Computed values

ωB97M-V//ωB97X-D3(BJ) run on gaseous SbMe2(tBu), name: (tert-butyl)dimethylantimony finished: change in cation energy upon geometry optimization from the neutral structure = -0.47 eV
HSE06 on r²SCAN geometries run on amorphous gallium zinc oxide with an atomic Ga:Zn ratio of 5:1, Ga atom (neighbours O at 1.83, 1.85 and 1.90 Å; H at 1.56 Å; nearest metal Ga at 2.94 Å; 1.56 Å from the defect) at an O vacancy holding one H (charge +1; as H on metal; the missing O was bonded to 2 Ga and 1 Zn; nearest metals Ga at 1.7 Å, Zn at 2.0 Å, Ga at 2.5 Å, Ga at 2.8 Å and Ga at 3.2 Å) (remark: such values missed their lab check; a learned potential made the glass; the sign means little, as η is near 1) finished: C_Q(⁷¹Ga) = -16.4 MHz, quadrupolar asymmetry parameter ηQ = 0.94